[PBE] CuAl3 (space group #12): density of states within about 0.2 eV of the Fermi level = 0.338 states/eV per atom, mean Fermi velocity = 11.34 10⁵ m/s
[r2SCAN] LaTiAl4 (space group #191): density of states within about 0.2 eV of the Fermi level = 0.574 states/eV per atom
[PBEsol] HfPtSi2 (space group #31), (010) surface plane, slab thickness = 22.8 Å: density of states within about 0.2 eV of the Fermi level = 0.363 states/eV per atom
[LDA] CoAg2Cu (space group #99): density of states within about 0.2 eV of the Fermi level = 0.945 states/eV per atom, mean Fermi velocity = 2.752 10⁵ m/s, spin polarisation near the Fermi level = -71.53 %, largest spin moment on one atom = 1.516 μB
[PBE] PbBi (space group #123), (110) surface plane, slab thickness = 5.0 Å: density of states within about 0.2 eV of the Fermi level = 0.487 states/eV per atom
[PBEsol] Ir3Rh (space group #12), (010) surface plane, slab thickness = 5.4 Å: density of states within about 0.2 eV of the Fermi level = 1.856 states/eV per atom
[PBEsol] CoCu (space group #164), (10-10) surface plane, slab thickness = 8.6 Å: density of states within about 0.2 eV of the Fermi level = 0.694 states/eV per atom, spin polarisation near the Fermi level = -50.72 %, largest spin moment on one atom = 1.703 μB
[PBE+D3(BJ)] HfZrVTe6 (space group #8), 2D slab, 2L: density of states within about 0.2 eV of the Fermi level = 0.554 states/eV per atom, spin polarisation near the Fermi level = 55.33 %, largest spin moment on one atom = 1.495 μB
[PBE] Cu3Sn (space group #59): density of states within about 0.2 eV of the Fermi level = 0.274 states/eV per atom
[RPBE] Ta3CN2 (space group Amm2), (010) surface, 9.2 Å film: density of states within about 0.2 eV of the Fermi level = 0.482 states/eV per atom
[PBEsol] ordered PdGe0.5Si0.5 (space group #11), (010) surface plane, slab thickness = 3.5 Å: density of states within about 0.2 eV of the Fermi level = 0.534 states/eV per atom
[LDA] ordered Mg0.5Hg0.5S (space group #123), (110) surface plane, slab thickness = 10.9 Å (remark: doubtful): density of states within about 0.2 eV of the Fermi level = 0.185 states/eV per atom
[revPBE+D3(BJ)] AuIn (space group P4/mmm), (110) surface, 15.6 Å film (remark: doubtful): density of states within about 0.2 eV of the Fermi level = 0.307 states/eV per atom
[PBE] PdPb2 (space group #140), (101) surface plane, slab thickness = 9.1 Å: density of states within about 0.2 eV of the Fermi level = 0.592 states/eV per atom
[PBE] MnRhP4 (space group P2/m), (110) surface, 4.8 Å film (remark: doubtful): density of states within about 0.2 eV of the Fermi level = 0.277 states/eV per atom
[PBE] L12 AuCu3, (111) surface plane, slab thickness = 4.3 Å: density of states within about 0.2 eV of the Fermi level = 0.310 states/eV per atom
[LDA] C2As2Te (space group #164): density of states within about 0.2 eV of the Fermi level = 0.229 states/eV per atom
[LDA] NbTaC (space group #156), (11-20) surface plane, slab thickness = 4.7 Å: density of states within about 0.2 eV of the Fermi level = 0.852 states/eV per atom
[r2SCAN+rVV10] gamma-CuTi-type ZrAg, (001) surface plane, slab thickness = 13.1 Å: density of states within about 0.2 eV of the Fermi level = 0.992 states/eV per atom
[PBEsol] HfCd, (110)-oriented film, approximately 9 Å thick, {100} in cubic notation, with lithium replacing the outermost cadmium: density of states within about 0.2 eV of the Fermi level = 1.071 states/eV per atom
[PBEsol] CuCrSe2 (space group R3m), (11-20) surface, 5.5 Å film: density of states within about 0.2 eV of the Fermi level = 0.452 states/eV per atom, spin polarisation near the Fermi level = 100 %, largest spin moment on one atom = 3.125 μB
[PBEsol] MnFe2Co2 (space group #71), (001) surface plane, slab thickness = 18.4 Å (remark: doubtful): density of states within about 0.2 eV of the Fermi level = 1.396 states/eV per atom, spin polarisation near the Fermi level = -24.59 %, largest spin moment on one atom = 1.813 μB
[rev-vdW-DF2] CuTiO2 (space group #166): density of states within about 0.2 eV of the Fermi level = 0.566 states/eV per atom, mean Fermi velocity = 2.990 10⁵ m/s
[r2SCAN] C54 TiSi2, (001) surface plane, slab thickness = 10.7 Å: density of states within about 0.2 eV of the Fermi level = 0.557 states/eV per atom